Computed values

Calculations on triclinic Ge1 Na8 O6 Sn1 in P1 with DFT-PBEsol yield an orientationally averaged effective hole mass (harmonic average) of 1.956 m0 and a mixing energy relative to Na₄SnO₃ and Na₄GeO₃ in the P1 structure of 1.557 meV/atom. With WC, we obtain for triclinic Ge1 O8 Si2 Sn1 in P1̄ an orientationally averaged effective hole mass (harmonic average) of 1.317 m0. With PBE+D3(BJ), we obtain for monoclinic O4 Si1 Sn1 in P2₁ (remark: doubtful) an orientationally averaged effective hole mass (harmonic average) of 4.499 m0. With optB86b-vdW, we obtain for a two-dimensional (2D) nanosheet of 1T-SnS₂ (2 layers) an orientationally averaged effective hole mass (harmonic average) of 0.448 m0. Calculations on K2NaLiTa4O12 in Amm2 with DFT-PBE (remark: doubtful) yield an orientationally averaged effective hole mass (harmonic average) of 1.589 m0. With PBEsol+D3, we obtain for a two-dimensional (2D) nanosheet of orthorhombic Sb2 Te3 in Pnma (1 layer) (remark: doubtful) an orientationally averaged effective hole mass (harmonic average) of 0.479 m0. With r2SCAN+D3(BJ), we obtain for trigonal Mo1 Se1 Te1 in P3̄m1 an orientationally averaged effective hole mass (harmonic average) of 1.137 m0. Calculations on trigonal Ga6 S2 Se3 Te1 in P321 with DFT (LDA) yield an orientationally averaged effective hole mass (harmonic average) of 0.217 m0. With DFT-r2SCAN, we obtain for monoclinic In1 O7 Sc1 Si2 in C2 an orientationally averaged effective hole mass (harmonic average) of 2.436 m0. With DFT-r2SCAN, we obtain for tetragonal Al1 F8 Sc1 Tl2 in I4/mmm an orientationally averaged effective hole mass (harmonic average) of 1.503 m0. Calculations on cubic Al1 Mg2 O6 Ta1 in Fm3̄m with revPBE (remark: doubtful) yield an orientationally averaged effective hole mass (harmonic average) of 1.439 m0. Calculations on cubic Nb1 Se4 Tl3 in I4̄3m with DFT-PBE yield an orientationally averaged effective hole mass (harmonic average) of 0.724 m0. Calculations on YScAl4N6 in Pm with mBJ yield an orientationally averaged effective hole mass (harmonic average) of 0.803 m0. With PBE+D3(BJ), we obtain for rhombohedral Bi1 I6 Y1 in R3 (remark: doubtful) an orientationally averaged effective hole mass (harmonic average) of 1.484 m0. Calculations on monoclinic Ge1 Si10 Sn1 in Cm with GFN1-xTB (tight binding) yield an orientationally averaged effective hole mass (harmonic average) of 0.253 m0, an isotropic shear modulus μ (Hill approximation) of 42.37 GPa, a VRH Young's modulus of 108.4 GPa, a max. Γ phonon freq. (computed cell) of 470.1 cm-1, a polycrystalline Poisson's ratio ν (Hill average) of 0.279 and a Vickers hardness (empirical model) of 6.398 GPa. Calculations on a two-dimensional (2D) nanosheet of monoclinic Mg1 P2 S6 Sn1 in C2 (2 layers) with rev-vdW-DF2 (remark: doubtful) yield an orientationally averaged effective hole mass (harmonic average) of 0.848 m0. Calculations on Y2ScAl2InN6 in C2/m with vdW-DF-C09 yield an orientationally averaged effective hole mass (harmonic average) of 0.366 m0. Calculations on tetragonal Ge2 O6 Ti1 Zr1 in I4mm with DFT-PBEsol yield an orientationally averaged effective hole mass (harmonic average) of 0.637 m0. Calculations on HfZrSi2O8 in I-4m2 with DFT-PBEsol (remark: doubtful) yield an orientationally averaged effective hole mass (harmonic average) of 2.183 m0. With DFT-PBEsol, we obtain for rhombohedral Al1 Ga1 In1 O6 Sc1 in R3 an orientationally averaged effective hole mass (harmonic average) of 1.671 m0 and a mixing energy relative to In₂AlGaO₆ and Sc₂AlGaO₆ in the R3 structure of 6.824 meV/atom. With DFT-PBE, we obtain for MgSiO3 in C2/m (remark: doubtful) an orientationally averaged effective hole mass (harmonic average) of 8.096 m0. With r2SCAN+rVV10, we obtain for a two-dimensional (2D) nanosheet of monoclinic Ge5 S4 Se4 Sn3 in Pm (2 layers) an orientationally averaged effective hole mass (harmonic average) of 0.442 m0. Calculations on InAl2P2As in P3m1 with DFT-PBE yield an orientationally averaged effective hole mass (harmonic average) of 0.261 m0. Calculations on tetragonal Hf1 O16 Si4 Sn2 Zr1 in P4̄m2 with DFT-PBE yield an orientationally averaged effective hole mass (harmonic average) of 2.381 m0 and a mixing energy relative to HfSnSi₂O₈ and ZrSnSi₂O₈ in the I4̄m2 structure of 0.176 meV/atom. Calculations on a sheet of In2TeSe in R3m (1 layer) with DFT (LDA) yield an orientationally averaged effective hole mass (harmonic average) of 0.208 m0. Calculations on orthorhombic Br1 I1 In2 in Amm2 with rev-vdW-DF2 yield an orientationally averaged effective hole mass (harmonic average) of 0.313 m0. Calculations on a sheet of γ-GaSe in R3m (3 layers) with PBE+D3 yield an orientationally averaged effective hole mass (harmonic average) of 2.948 m0. Calculations on MgGeBr6 in R3 with DFT-r2SCAN (remark: doubtful) yield an orientationally averaged effective hole mass (harmonic average) of 1.509 m0. With PW91, we obtain for Mg6AsP3 in R-3m an orientationally averaged effective hole mass (harmonic average) of 0.521 m0. With DFT (LDA), we obtain for a two-dimensional (2D) nanosheet of γ-InSe in R3m (2 layers) an orientationally averaged effective hole mass (harmonic average) of 1.723 m0. With PBE+D3(BJ), we obtain for a two-dimensional (2D) nanosheet of monoclinic S1 Se1 Sn1 in C2/m (1 layer) (remark: doubtful) an orientationally averaged effective hole mass (harmonic average) of 0.495 m0. With PBE+U, we obtain for rhombohedral Cd1 Mg1 O6 Ti2 in R3 an orientationally averaged effective hole mass (harmonic average) of 1.821 m0 and a mixing energy relative to CdTiO₃ and MgTiO₃ in the R3c structure of 13.23 meV/atom.